Q: What does DFT-r2SCAN give for the (01-11) surface of LiCaNi2Ge2 (P-3m1) (no spin)?
A: The surface energy γ is 1.1 J/m2.

Task: estimate the Meep, on r2SCAN result for orthorhombic GaNiCa₂O₅ (Ima2, orthorhombic) (gap: HSE06, wavelength: 248, period: 100, width: 30, height: 150).
Answer: 248 nm extinction ratio as a wire-grid polarizer 7.6 dB and transmission of the wire grid at 248 nm 69 %

Task: estimate the r2SCAN, with independent particles result for monoclinic Mn₃MoB₄ (Pm, monoclinic).
Answer: 365 nm k value of the film 2.52 and film RI at 365 nm 2.74

Q: What does r2SCAN+rVV10 give for rhombohedral Nb₇Sr₆O₂₁ (R3̄, rhombohedral)?
A: The minimum plasma frequency over polarization directions is 3.80 eV, the second-highest principal plasma energy divided by the highest is 1, the solar-weighted absorptance of a planar surface is 41 %, the daylight transmittance at a film thickness of 10 nm is 98 %, the LSPR quality factor −ε′/ε″ (λ = 633 nm) is 2.07 and the R at 633 nm is 64 %.